Calculated properties

According to RPBE, diffusion of the pair of substitutional Al and a vacancy on Si sites along the (011) twin boundary in C54 TiSi2 (with a the shortest axis and c the longest) (remark: not checked against measurements) has a migration activation energy E<sub>a</sub>,m parallel to [100] of 0.97 eV, a migration activation energy E<sub>a</sub>,m parallel to [01-1] of 0.88 eV, a lowest activation energy for migration along the boundary minus that in the bulk of 0.17 eV and a migration barrier in the easiest direction minus the bulk's, plus the segregation energy of -0.25 eV.